Calculated properties

In experiments on unstrained Lu2CdS4 (spinel, Fd-3m), the density is 5.91 g/cm³ (calculated from lattice parameters).
Task: estimate the r2SCAN result for cubic Lu₂CdS₄ (Fd3̄m) (-1.6% equibiaxial strain in (001)).
Answer: density 5.848 g/cm³, mean distance to the nearest neighbour 2.578 Å, shortest distance from Lu to its first shell of neighbours 2.667 Å, longest distance from Lu to its first shell of neighbours 2.685 Å and strain normal to the (001) plane 1.971 %

Q: What does PBE give for tetragonal ordered Zr₀.₅Hf₀.₅N (P4/mmm) (remark: without LO-TO splitting)?
A: The highest zone-center phonon is 502 cm⁻¹.

Task: estimate the SevenNet-0 (machine-learned potential) result for tetragonal CdSnSSe (P4/mmm) (at 4 GPa).
Answer: volume 22.9 Å³ per atom

Task: estimate the MACE-MPA-0 (machine-learned potential) result for trigonal Hf₅MoC₄ (P3̄m1) (remark: without LO-TO splitting).
Answer: highest zone-center phonon 600 cm⁻¹

Task: estimate the AM05 result for Pb3ZrNb2O9 (Cmmm).
Answer: density of states within about 0.4 eV of the Fermi level 0.317 states/eV per atom

Task: estimate the HSE06 result for Mg2HfSiO6 (R3) (on the lattice of Mg2TiSiO6).
Answer: computed smallest direct gap 6.968 eV

Experimentally, ZnO (P63mc) has a Young's modulus of 127 GPa (ceramic, 298 K, extrapolated to zero porosity). Experimentally, ZnO (hexagonal, P63mc) has a shear modulus of 45 GPa (polycrystal, 293 K).
Task: estimate the PBEsol result for rock-salt ZnO (Fm-3m).
Answer: shear modulus (Hill average) 69.21 GPa, Young's modulus (Hill average) 184.8 GPa, elastic constant C11 257.4 GPa, elastic constant C12 151.9 GPa and elastic constant C44 83.03 GPa

Task: estimate the PBE result for CoPtCu (P3m1) (+4.5% biaxial strain in the (0001) plane, other dimensions held).
Answer: density of states within about 0.2 eV of the Fermi level 1.169 states/eV per atom, mean Fermi velocity 2.983 10⁵ m/s, spin polarisation near the Fermi level -65.77 %, largest spin moment on one atom 1.877 μB, energy relative to the unstrained cell 67.64 meV/atom and mean in-plane stress, positive in tension 15.88 GPa

Task: estimate the r2SCAN result for Cd5ZnO6 (P-3m1) (at 20 GPa).
Answer: computed smallest direct gap 0.432 eV

Q: What does r2SCAN give for an atomically thin sheet of ordered W₀.₅Mo₀.₅Te₂ (remark: doubtful)?
A: The density of states within about 0.2 eV of the Fermi level is 0.150 states/eV per atom.

Q: What does PBE+D3 give for Ca3Ga2O5Cl2 (I4/mmm)?
A: The computed band gap is 2.54 eV.

Task: estimate the PET-OMat-S (machine-learned potential) result for rhombohedral ordered Zr₀.₄Ti₀.₆ (R3̄m) (remark: without LO-TO splitting).
Answer: highest zone-center phonon 182 cm⁻¹